Simulation summary

Q: What does EAM (force field) give for Mo$_5$Ag$_2$ (Fmmm) (-0.75% isotropic strain within the (001) plane)?
A: The volume is 16.2 Å³ per atom.

Q: What does DFT (r2SCAN) give for Sn2SiC (R3m) (remark: doubtful: it includes the strain energy of another functional's geometry)?
A: The formation energy is 0.57 eV per atom.

Q: What does DFT-PBEsol give for Al2Cu (I4/mmm) (+2% uniaxial strain along [100], other dimensions held)?
A: The density of states within about 0.2 eV of the Fermi level is 0.370 states/eV per atom and the uniaxial stress, positive in tension is 3.395 GPa.

Task: estimate the RPBE result for HfWN$_2$ (P$\bar{6}$m2) (ordering with P$\bar{6}$m2 symmetry, 62% of pairs unlike) (remark: doubtful: it includes the strain energy of another functional's geometry).
Answer: formation energy -0.97 eV per atom

Q: What does DFT (LDA) give for NaLaSn$_2$O$_6$ (Fm$\bar{3}$m)?
A: The formation energy is -2.35 eV per atom.

Task: estimate the PET-OMat-S (machine-learned potential) result for MgZn2Te3 (P3m1) (+0.8% biaxial strain in the (11-20) plane).
Answer: volume 31.5 Å³ per atom

Q: What does PET-OMat-S (machine-learned potential) give for SrSnPCl (R3m) (remark: doubtful: it relaxed to a cell whose proportions differ from the given one's by over 8%)?
A: The lowest optical phonon at the zone centre (negative if imaginary) is 77.68 cm⁻¹.

Q: What does DFT (LDA) give for La$_2$GaAlO$_6$ (C2/m) (+1% isotropic strain within the (001) plane)?
A: The mean electron effective mass is 0.67 electron masses.